{"compound": "NbMoGe2", "space_group": "Imm2", "method": "PBEsol", "average DOS within approximately ±0.2 eV of the Fermi level [states/eV per atom]": 0.638, "average vF [10⁵ m/s]": 3.018, "Voigt–Reuss–Hill shear modulus [GPa]": 70.16, "Young's modulus (Voigt–Reuss–Hill average) [GPa]": 185.8, "Drude plasma energy ħω_p averaged over directions [eV]": 3.401, "product of resistivity and electron mean free path, averaged over directions [10⁻¹⁶ Ω m²]": 15.69}
{"compound": "Ba2Al7Ge", "space_group": "P-4m2, No. 115", "method": "r2SCAN", "average DOS within approximately ±0.2 eV of the Fermi level [states/eV per atom]": 0.203}
{"compound": "CaZn2GaSi", "space_group": "I-4m2, No. 119", "system": "using the CaZn2AlSi cell parameters", "method": "r²SCAN+SOC", "average DOS within approximately ±0.2 eV of the Fermi level [states/eV per atom]": 0.178}
{"compound": "Ru2W3C2N3", "space_group": "P-6m2", "method": "PBEsol", "average DOS within approximately ±0.2 eV of the Fermi level [states/eV per atom]": 0.724, "spin polarization ratio near the Fermi energy [%]": 4.17, "maximum site-projected spin moment [Bohr magnetons]": 0.154}
{"compound": "ε-Co3N", "system": "-2.25% equibiaxial strain in (11-20)", "method": "HISS", "remark": "doubtful: the cell isn't fully relaxed", "average DOS within approximately ±0.2 eV of the Fermi level [states/eV per atom]": 0.025, "spin polarization ratio near the Fermi energy [%]": -64.82, "maximum site-projected spin moment [Bohr magnetons]": 1.997, "energy relative to the unstrained structure [meV atom⁻¹]": -28.60, "half-trace of the in-plane stress tensor (compression negative) [GPa]": 0.199}
{"compound": "CoNi3Cu2", "space_group": "P3m1, No. 156", "method": "HSE06", "average DOS within approximately ±0.2 eV of the Fermi level [states/eV per atom]": 0.287, "spin polarization ratio near the Fermi energy [%]": -25.27, "maximum site-projected spin moment [Bohr magnetons]": 2.075}
{"compound": "MgPtIn", "space_group": "F-43m", "method": "LAK", "average DOS within approximately ±0.2 eV of the Fermi level [states/eV per atom]": 0.438, "average vF [10⁵ m/s]": 9.054}
{"compound": "InGa2AlN2As2", "space_group": "Pm", "system": "at 6 GPa", "method": "LDA", "average DOS within approximately ±0.2 eV of the Fermi level [states/eV per atom]": 0.164}
{"compound": "MgAgBi", "space_group": "P4/nmm, No. 129", "method": "rMS-RPBEl", "average DOS within approximately ±0.2 eV of the Fermi level [states/eV per atom]": 0.189}
{"compound": "TaAl", "space_group": "P4/nmm, No. 129", "system": "using the WAl cell parameters", "method": "r²SCAN+SOC", "average DOS within approximately ±0.2 eV of the Fermi level [states/eV per atom]": 0.688, "average vF [10⁵ m/s]": 4.502}
{"compound": "Sc2TiC2", "space_group": "C2/c, No. 15", "system": "using the Sc2VC2 cell parameters", "method": "r2SCAN", "average DOS within approximately ±0.2 eV of the Fermi level [states/eV per atom]": 0.453}
{"compound": "NiAl2", "space_group": "Cmmm, No. 65", "method": "PBEsol", "average DOS within approximately ±0.2 eV of the Fermi level [states/eV per atom]": 0.415}